{"compound": "freestanding (101)-oriented ZrO₂ thin film 12 cation layers thick, cut from the ferroelectric orthorhombic Pca2_1 phase", "system": "spontaneous polarization along c, (1×2) supercell, 1 O²⁻/74 Å² shifted from the − face to the + face", "method": "r²SCAN+rVV10", "remark": "not checked against measurements", "mean nearest-neighbor cation–anion distance in cation layer 7 from the polarization's positive face [Å]": 2.149, "mean nearest-neighbor cation–anion distance in cation layer 8 from the polarization's positive face [Å]": 2.148, "mean nearest-neighbor cation–anion distance in cation layer 9 from the polarization's positive face [Å]": 2.148, "mean nearest-neighbor cation–anion distance in cation layer 10 from the polarization's positive face [Å]": 2.148, "mean nearest-neighbor cation–anion distance in cation layer 11 from the polarization's positive face [Å]": 2.130, "mean nearest-neighbor cation–anion distance in cation layer 12 from the polarization's positive face [Å]": 2.074}
{"compound": "freestanding (100)-oriented monoclinic HfO₂ (P21/c) thin film with a thickness of 7 cation layers", "system": "clean surface", "method": "r²SCAN+rVV10", "remark": "not checked against measurements", "average bond length d_avg in cation layer 7 counted from the side where the vacuum level is higher [Å]": 2.043}
{"compound": "a free-standing (111) film of 8 cation layers cut from polar orthorhombic (Pca21) Hf0.5Zr0.5O2", "system": "polar axis c, Hf and Zr in alternate planes, bare", "method": "r²SCAN+rVV10", "remark": "not checked against measurements", "mean nearest-neighbor cation–anion distance in cation layer 7 from the polarization's positive face [Å]": 2.132, "mean nearest-neighbor cation–anion distance in cation layer 8 from the polarization's positive face [Å]": 2.115}